Simulation summary

| Compound | Space group | Case | Method | Calculated energy band gap [eV] |
|---|---|---|---|---|
| trigonal Sr2MgNiIn6(10-10) slab | P-3m1 | 6.0 Å thin film | BEEF-vdW | 0.0 |
| La4PSb2As | Cmmm | - | HSE12s | 0.0 |
| PbZrO3 | P21/c | (010) surface, 11.1 Å film | HSE06 hybrid DFT | 3.9 |
| Na6OTe2 | P-3m1 | - | HSE12s | 2.3 |
| monoclinic Mn2FeNi2 | C2/m | - | r2SCAN meta-GGA | 0.0 |
| triclinic Zr2SSe3 | P-1 | - | HSE06+D3(BJ) | 0.9 |
| monoclinic In2Al | C2/c | - | WC | 0.0 |
| tetragonal RhNi3(100) slab | I4/mmm | 3.5 Å thin film | PBEsol+SOC | 0.0 |